First-principles data

monoclinic C4H2N5O6Rb in Pc, No. 7
functional: r²SCAN+rVV10 and r²SCAN
strongest infrared line: 2866 cm-1
strongest infrared line's intensity: 2379 km/mol
total infrared intensity: 11646 km/mol
highest polar longitudinal frequency: 3254 cm-1

rock-salt RbH in Fm-3m
functional: r²SCAN+rVV10 and r²SCAN
strongest infrared line: 469 cm-1
strongest infrared line's intensity: 3048 km/mol
total infrared intensity: 3048 km/mol
highest polar longitudinal frequency: 766 cm-1

triclinic Ba2Cu2VF12 (barium copper vanadium fluoride) in P-1, No. 2
functional: r²SCAN+U and HSE06
strongest infrared line: 531 cm-1
strongest infrared line's intensity: 779 km/mol
total infrared intensity: 4886 km/mol
highest polar longitudinal frequency: 696 cm-1

monoclinic La2Ni2O5 (lanthanum nickel oxide) in C2/c, No. 15
functional: PBEsol+U
strongest infrared line: 582 cm-1
strongest infrared line's intensity: 671 km/mol
total infrared intensity: 6354 km/mol
highest polar longitudinal frequency: 701 cm-1